DFT results

* CoAu2Mo2Te5 in P21/m: r2SCAN+rVV10 formation energy ΔEcp relative to the most competing phases 136 meV per atom, cohesive energy (E_coh) 3.79 eV per atom, DOS(EF) 0.28 per eV per atom